Calculated properties

## underdense amorphous InGaZnO4 of density 5.53 g/cm³, In atom (bonded to 5 O and 1 H; to 5 O without the defect; 2.15 Å from the defect) at an O vacancy holding one H (charge -1; as H on metal; the missing O was bonded to 1 In, 1 Ga and 1 Zn; nearest metals Zn at 1.8 Å, In at 2.4 Å, Ga at 2.8 Å, In at 2.9 Å and Zn at 3.0 Å)
r2SCAN meta-GGA results
remark: such values missed their lab check, which had only other elements; a learned potential made the glass; metals trap two of the electrons, and in HSE06 such forms are almost never as stable as charge +1; includes a lasting rearrangement of the glass
¹¹⁵In NMR quadrupolar coupling parameter C_Q: 174 MHz
EFG asymmetry parameter η: 0.80

## In2O3 in the amorphous phase, In atom (bonded to 5 O; to 6 O without the defect; 3.08 Å from the defect) at an O vacancy holding two H (charge 0; as two H on metals; the missing O was bonded to 4 In; nearest metals In at 2.0 Å, In at 2.1 Å, In at 2.9 Å, In at 3.2 Å and In at 3.6 Å)
LAK on r2SCAN geometries results
remark: such values missed their lab check, which had only other elements; a learned potential made the glass; the structure isn't a minimum in HSE06
¹¹⁵In NMR quadrupolar coupling parameter C_Q: -215 MHz

## amorphous In-Ga-Zn-O (In:Ga:Zn = 10:1:1), In atom (neighbours O at 2.09, 2.11, 2.19 and 2.24 Å; H at 1.85 Å; nearest metal In at 3.25 Å; 1.85 Å from the defect) at an O vacancy holding one H (charge +1; as H on metal; the missing O was bonded to 4 In; nearest metals In at 2.2 Å, In at 2.2 Å, In at 2.5 Å, In at 3.1 Å and Zn at 3.4 Å)
r2SCAN meta-GGA results
remark: such values missed their lab check, which had only other elements; a learned potential made the glass
¹¹⁵In NMR quadrupolar coupling parameter C_Q: -174 MHz
EFG asymmetry parameter η: 0.17

## amorphous In-Ga-Zn-O (In:Ga:Zn = 3:1:2), In atom (bonded to 4 O and 1 H; to 5 O without the defect; 2.05 Å from the defect) at an O vacancy holding one H (charge +1; as H on metal; the missing O was bonded to 3 In; nearest metals In at 2.1 Å, In at 2.2 Å, In at 2.6 Å, Zn at 3.3 Å and Zn at 3.5 Å)
r2SCAN meta-GGA results
remark: such values missed their lab check, which had only other elements; a learned potential made the glass
¹¹⁵In NMR quadrupolar coupling parameter C_Q: 281 MHz
EFG asymmetry parameter η: 0.62

## amorphous In-Ga-Zn-O (In:Ga:Zn = 2:1:1), In atom (neighbours O at 2.04, 2.04, 2.18, 2.18 and 2.29 Å; nearest metal Zn at 2.92 Å; 2.57 Å from the defect) at interstitial H (charge +1; as a hydroxyl; nearest metals In at 2.6 Å, Ga at 2.6 Å, In at 2.7 Å, Ga at 2.8 Å and In at 2.8 Å)
HSE06 on r2SCAN geometries results
remark: such values missed their lab check, which had only other elements; a learned potential made the glass
¹¹⁵In NMR quadrupolar coupling parameter C_Q: -310 MHz
EFG asymmetry parameter η: 0.61

## amorphous In-Ga-Zn oxide (In:Ga:Zn = 4:2:3), In atom (neighbours O at 2.10, 2.16, 2.16, 2.27 and 2.36 Å; H at 1.84 Å; nearest metal Ga at 2.85 Å; 1.84 Å from the defect) at an O vacancy holding two H (charge 0; as two H on metals; the missing O was bonded to 3 In and 1 Zn; nearest metals Zn at 2.1 Å, In at 2.2 Å, In at 2.3 Å, In at 2.5 Å and Zn at 3.1 Å)
LAK on r2SCAN geometries results
remark: such values missed their lab check, which had only other elements; a learned potential made the glass
¹¹⁵In NMR quadrupolar coupling parameter C_Q: -262 MHz
EFG asymmetry parameter η: 0.86

## amorphous In-Ga-Zn-O (In:Ga:Zn = 5:1:3), In atom (bonded to 6 O; to 5 O without the defect; 2.85 Å from the defect) at interstitial H (charge -1; as a hydroxyl; nearest metals Zn at 2.5 Å, Zn at 2.6 Å, Zn at 2.6 Å, In at 2.9 Å and In at 2.9 Å)
HSE06 on r2SCAN geometries results
remark: such values missed their lab check, which had only other elements; a learned potential made the glass; metals trap two of the electrons, and in HSE06 such forms are almost never as stable as charge +1; includes a lasting rearrangement of the glass
¹¹⁵In NMR quadrupolar coupling parameter C_Q: -256 MHz

## amorphous In-Ga-Zn-O (In:Ga:Zn = 3:1:1), In atom (bonded to 5 O; 2.76 Å from the defect) at interstitial H (charge +1; as a hydroxyl; nearest metals In at 2.5 Å, Zn at 2.6 Å, In at 2.8 Å, In at 2.8 Å and Zn at 2.8 Å)
LAK on r2SCAN geometries results
remark: such values missed their lab check, which had only other elements; a learned potential made the glass; includes a lasting rearrangement of the glass; the sign means little, as η is near 1
¹¹⁵In NMR quadrupolar coupling parameter C_Q: -189 MHz